Simulation summary

Calculations on a slab model of the (100) surface of RuRh4Pt4 intermetallic (slab thickness of about 8 Å, surface indexed in the ordered cell) with HSE06 yield a density of states within about 0.2 eV of the Fermi level of 0.816 states/eV per atom.

Calculations on neutral Au on the Hf site (Au_Hf) in hafnium gold nitride Hf3AuN (Pm-3m) (periodic cell with 40 atoms) with LDA yield a density of states within about 0.4 eV of the Fermi level of 0.561 states/eV per atom.

Calculations on a Ge dopant on an Al site (Ge_Al) in LiHfPtAl intermetallic (F-43m) (substitution level 1/8) with SevenNet-l3i5 (machine-learned potential) yield a substitution energy of 0.49 eV.

Calculations on the (11-20) surface of As1 B4 P2 Sb1 (R3m) (6.7 Å thick) with LDA yield an ionization potential of 5.34 eV.

Calculations on a slab model of the (001) surface of Fe3Co4 intermetallic (~10 Å slab cut parallel to {100} of the cubic parent structure, with Ni occupying the outermost Co sites) with HISS (remark: doubtful: the cells may be in different spin or electronic states, so their differences needn't come from the stated change) yield a density of states within about 0.2 eV of the Fermi level of 0.195 states/eV per atom, a spin polarisation near the Fermi level of 18.44 % and a largest spin moment on one atom of 3.487 μB.

With PBEsol, we obtain for a Ta dopant on a Hf site (Ta_Hf) in yttrium hafnium nitride Y2HfN3 (P-3m1) (substitution level 1/4) a density of states within about 0.4 eV of the Fermi level of 0.219 states/eV per atom.

With MACE-MPA-0 (machine-learned potential), we obtain for the (11-20) surface of HfCuZn intermetallic (P-6m2) (12.8 Å thick) a surface energy of 1.54 J/m².

Calculations on a Co dopant on a Ni site (Co_Ni) in yttrium nickel silicide YNiSi (I41md) (substitution level 1/10) with HSE06 yield a density of states within about 0.4 eV of the Fermi level of 0.516 states/eV per atom.

Calculations on neutral C on the Si site (C_Si) (site 5 of 5) in C3 Si5 (P3m1) (periodic cell with 32 atoms) with LDA yield a density of states within about 0.4 eV of the Fermi level of 0.152 states/eV per atom.

Calculations on Au substituting for Ti in Ti6Ir7Al16 (Fm-3m) (1 in 6) with MS-PBEl yield a density of states within about 0.4 eV of the Fermi level of 0.518 states/eV per atom.

With PBEsol, we obtain for Mg4Pd6BiSb (C2/m) a density of states within about 0.4 eV of the Fermi level of 0.340 states/eV per atom and an energy of mixing from Mg2Pd3Sb and Mg2Pd3Bi in the P-3m1 structure of -1.513 meV/atom.

Calculations on orthorhombic perovskite NaOsO3 with MACE-MPA-0 (machine-learned potential) yield a volume of 11.1 Å³ per atom.

Calculations on the (11-20) surface of CoPdNi3 intermetallic (R3m) (3.8 Å thick) with r²SCAN (remark: doubtful) yield a spin polarisation near the Fermi level of -70.07 %.

Calculations on the (100) surface of CaFeCoC2 (I-4m2) (10.2 Å film) with optPBE-vdW yield a density of states within about 0.2 eV of the Fermi level of 0.502 states/eV per atom.

Calculations on a neutral vacant Ta site (Va_Ta) in LiTaCoAl intermetallic (F-43m) (32 atoms per supercell, pure elements as reference) with rev-vdW-DF2 yield a defect formation energy of 2.15 eV.

Calculations on the (11-20) surface of As1 Ga1 S1 Zn1 (R3m) (9.8 Å thick) with HSE06 yield an electron affinity of 3.49 eV.